formula; space group; experimental value; method; result
orthorhombic Hf2TiO6; Pbcn; -; r2SCAN+rVV10; "density ρ 8.18 g/cc; signed distance to the hull of all other phases (positive above) 24 meV/atom; E_coh 7.61 eV per atom"
monoclinic Sn3S2Br2; C2/m; -; r2SCAN+rVV10; "density ρ 4.86 g/cc; signed distance to the hull of all other phases (positive above) 40 meV/atom; E_coh 3.40 eV per atom"
orthorhombic CaAg4Al; Cmmm; -; revTPSS; "density ρ 7.03 g/cc; DOS at E_F 0.47 per eV per atom"
monoclinic Rb5Sb2P2; C2/m; -; r2SCAN; "density ρ 3.53 g/cc; signed distance to the hull of all other phases (positive above) 21 meV/atom; E_coh 2.27 eV per atom"
NiTeO4; P21/c; -; r2SCAN; "density ρ 6.33 g/cc; signed distance to the hull of all other phases (positive above) -55 meV/atom; E_coh 4.17 eV per atom"
AcCuOS; P4/nmm; -; r2SCAN; "density ρ 7.74 g/cc; signed distance to the hull of all other phases (positive above) -19 meV/atom; E_coh 5.54 eV per atom"
rhombohedral Sr4FeO6; R-3c; -; r2SCAN; "density ρ 5.22 g/cc; E_coh 5.22 eV per atom"
Sr3Rh2Sb2; Pbcm; -; r2SCAN; "density ρ 6.33 g/cc; signed distance to the hull of all other phases (positive above) -21 meV/atom; E_coh 3.97 eV per atom; DOS at E_F 0.28 per eV per atom"
MgRh2Sn; Fm-3m; -; r2SCAN; "density ρ 9.34 g/cc; signed distance to the hull of all other phases (positive above) -48 meV/atom; E_coh 4.63 eV per atom; DOS at E_F 0.40 per eV per atom"
tetragonal BaZnAsF; P4/nmm; -; r2SCAN; "density ρ 5.75 g/cc; signed distance to the hull of all other phases (positive above) -25 meV/atom; E_coh 3.93 eV per atom"
schafarzikite-type MnSb2O4; -; density 5.31 g/cm³ (Pb3O4 type, X-ray density); r2SCAN; "density ρ 5.27 g/cc; signed distance to the hull of all other phases (positive above) 9 meV/atom; E_coh 4.37 eV per atom"
Tc5Si3; I4/mcm; Tc5Si3 (phase not stated): density 8.968 g/cm³ (X-ray); r2SCAN; "density ρ 8.97 g/cc; signed distance to the hull of all other phases (positive above) 24 meV/atom; E_coh 6.09 eV per atom; DOS at E_F 0.82 per eV per atom"
tetragonal Sr2CuGa7; P4mm; -; r2SCAN; "density ρ 5.96 g/cc; signed distance to the hull of all other phases (positive above) 2 meV/atom; E_coh 3.19 eV per atom; DOS at E_F 0.33 per eV per atom"
trigonal DyAl2Ge2; P-3m1; -; r2SCAN; "density ρ 5.84 g/cc; signed distance to the hull of all other phases (positive above) -47 meV/atom; DOS at E_F 0.28 per eV per atom"
monoclinic vanadium oxydifluoride; Cc; VOF2 (phase not stated): density 3.396 g/cm³ (293 K, pycnometry); r2SCAN+U; "density ρ 3.55 g/cc; signed distance to the hull of all other phases (positive above) -14 meV/atom"
tetragonal lanthanum copper oxyselenide; P4/nmm; -; r2SCAN; "density ρ 6.81 g/cc; signed distance to the hull of all other phases (positive above) -41 meV/atom; E_coh 5.52 eV per atom"
monoclinic Ba2V3O8(OH); P21/m; -; r2SCAN+U; "density ρ 4.63 g/cc; signed distance to the hull of all other phases (positive above) -30 meV/atom"
cubic In3O4; Fd-3m; -; HSE06; "density ρ 6.86 g/cc; signed distance to the hull of all other phases (positive above) 137 meV/atom"
rhombohedral Y4CuTe3; R-3m; -; HSE06; "density ρ 6.00 g/cc; signed distance to the hull of all other phases (positive above) 67 meV/atom"
layered perovskite Sr2RuO4; I4/mmm; density 5.911 g/cm³ (K2NiF4 type); revTPSS; "density ρ 5.92 g/cc; DOS at E_F 0.34 per eV per atom"
tetragonal ZnInAlSe4; I-4; -; r2SCAN; "density ρ 4.77 g/cc; signed distance to the hull of all other phases (positive above) -2 meV/atom; E_coh 3.39 eV per atom"
tetragonal ZrIn3; I4/mmm; -; r2SCAN; "density ρ 8.08 g/cc; signed distance to the hull of all other phases (positive above) -8 meV/atom; E_coh 3.55 eV per atom; DOS at E_F 0.32 per eV per atom"
Sr3Sc2O6; I4/mmm; -; r2SCAN; "density ρ 4.51 g/cc; signed distance to the hull of all other phases (positive above) 35 meV/atom; E_coh 6.14 eV per atom"
L10 iron palladium; P4/mmm; -; r2SCAN; "density ρ 9.83 g/cc; signed distance to the hull of all other phases (positive above) 4 meV/atom; E_coh 4.49 eV per atom; DOS at E_F 0.61 per eV per atom"